DFT results

When a defect pair of a B substitutional and a Zn substitutional in diamond cubic Si (Fd-3m, #227) (total spin moment of 1 μB in the 0 charge state and 0 μB in the -1 charge state) is calculated with HSE06 (remark: the spin is unsure; such energies were too low in their lab check), the Eem for electron capture at q = 0 (vertical, if radiative) is 0.77 eV and the E_abs for hole photoemission to the valence band from q = 0 (vertical) is 0.37 eV. When Nb at the Hf position in monoclinic HfO2 (P21/c, #14) (total spin moment of 1 μB in the 0 charge state and 2 μB in the -1 charge state) is calculated with DD-r²SCAN (remark: such values missed their lab check), the Eem for electron capture at q = 0 (vertical, if radiative) is 0.76 eV and the vertical defect-to-conduction-band transition energy, initial charge -1 is 2.68 eV.